DFT results

Within r²SCAN+rVV10, benzene adsorbed on hydroxylated α-Al2O3(0001), with 15.3 bridging OH per nm² (coverage 0.73 per nm², intact) (remark: not checked against measurements) is found to have an E_ad (negative values indicate attraction to the surface) of -0.48 eV.
substitutional Ta on the Al site at the Σ3 (112)[1-10] symmetric tilt grain boundary of CsCl-type RuAl (replacing Al at the most compressed boundary site, coverage of one solute atom per 0.87 nm²) was studied in r2SCAN (remark: not checked against measurements; the host has moments that may be an artifact), where its energy of the segregated solute minus that of the solute on a substitutional site in bulk RuAl equals 0.10 eV.
CaSn3 (Pm-3m, No. 221) (r2SCAN-optimized geometry) was studied in r²SCAN + Boltzmann transport with a constant mean free path (remark: not checked against measurements; the lattice has imaginary phonons at 295 K in one or more functionals), where its transverse orbital magnetoresistance Δρ/ρ at Bλ = 100 T nm (averaged over three axes) equals 7.3 %, its transverse orbital magnetoresistance Δρ/ρ at Bλ = 1000 T nm (averaged over three axes) equals 130 %, its ordinary (orbital) longitudinal magnetoresistance averaged over three axes at a field–mean-free-path product of 100 T nm equals 2.4 % and its ordinary (orbital) longitudinal magnetoresistance averaged over three axes at a field–mean-free-path product of 1000 T nm equals 26 %.
Within HSE06, Sn at the Si position complexed with an O vacancy defect in α-quartz silicon dioxide (defect charge -1, electron spin 1/2, point symmetry ~C1) is found to have a total oxygen spin population of 0.32 electrons, a total silicon spin population of 0.33 electrons and a total tin spin population of 0.35 electrons.